Calculated properties

| compound | symmetry | case | theory | remark | surface formation energy [J/m^2] |
|---|---|---|---|---|---|
| GaCu₂NiSc₄(11-20) surface | R-3m, No. 166 | film thickness 9.1 Å | DFT-r2SCAN | - | 1.33 |
| VCsSe₃(1 1 0) surface | C222₁, No. 20 | film thickness 12.9 Å | MACE-MPA-0+D3(BJ) (machine-learned potential) | doubtful | 0.30 |
| Pt₂TaSe₃Te₃(0 1 0) surface | Cm, No. 8 | film thickness 5.8 Å | SOGGA | doubtful: it includes the strain energy of another functional's geometry | 0.61 |
| Al2NP | Pmc21 | (110) surface, 15.1 Å film | DFT-r2SCAN | - | 0.93 |
| IrMn₂N(11-20) surface | P-6m2, No. 187 | film thickness 6.6 Å | DFT-PBEsol | doubtful | 3.26 |
| Pd₂Pt₅Mg(1 0 0) surface | I4/mmm, No. 139 | film thickness 3.9 Å | DFT-r2SCAN | - | 1.99 |
| InZnAsSe(11-20) surface | R3m, No. 160 | film thickness 16.7 Å | DFT-PBEsol | - | 0.43 |
| Pd₂NbZr₃(1 0 1) surface | P4/mmm, No. 123 | film thickness 12.7 Å | DFT-r2SCAN | - | 2.05 |
| Al₃NiNb₂(10-10) surface | P6₃/mmc, No. 194 | film thickness 13.3 Å | DFT-r2SCAN | - | 2.25 |
| PbB2Se4 | I422 | (100) surface, 7.4 Å film | DFT-r2SCAN | - | 0.22 |
| La2H5 | I41/amd | (110) surface, 9.7 Å film | MS1 | doubtful: it includes the strain energy of another functional's geometry | 0.78 |
| MoNb₂HfC₄(0 1 0) surface | C2/m, No. 12 | film thickness 4.7 Å | DFT-r2SCAN | - | 3.24 |
| Al₄CuNi₂(11-20) surface | R3m, No. 160 | film thickness 6.9 Å | EAM (force field) | - | 1.31 |
| Rb2TeO2F4 | C2/m | (110) surface, 10.4 Å film | HISS | doubtful: it includes the strain energy of another functional's geometry | 0.15 |
| Zr₃Se₂(1 0 0) surface | I4/mmm, No. 139 | film thickness 3.7 Å | r2SCAN+SOC | doubtful: it includes the strain energy of another functional's geometry | 1.64 |
| BiSnAu₂In(0 0 1) surface | C2/m, No. 12 | film thickness 8.1 Å | PET-OMAD-S (machine-learned potential) | - | 0.41 |
| InCuPd₂(11-20) surface | P3m1, No. 156 | film thickness 8.7 Å | HISS | doubtful: it includes the strain energy of another functional's geometry | 0.51 |
| PtRh₂V(1 0 0) surface | Ama2, No. 40 | film thickness 6.5 Å | PET-OMat-S (machine-learned potential) | - | 2.02 |
| Ga₅Sc₄Ca(1 1 0) surface | P4/mmm, No. 123 | film thickness 4.8 Å | r2SCAN+D3(BJ) | - | 1.28 |
| CdK₂SbH(0 1 0) surface | P2₁/m, No. 11 | film thickness 9.6 Å | DFT-PBEsol | - | 0.34 |
| Rb2CdSbH | P21/m | (010) surface, 7.1 Å film | DFT-HSE06 | - | 0.27 |
| Sr2Ir2Sn | C2/c | (010) surface, 9.1 Å film | HISS | doubtful: it includes the strain energy of another functional's geometry | 1.09 |
| InRh₂U₂(1 0 0) surface | P4/mbm, No. 127 | film thickness 11.3 Å | BEEF-vdW | doubtful: it includes the strain energy of another functional's geometry | 1.51 |
| Nb5VW4 | P4/mmm | (101) surface, 12.5 Å film | vdW-DF3-opt1 | doubtful: it includes the strain energy of another functional's geometry | 3.44 |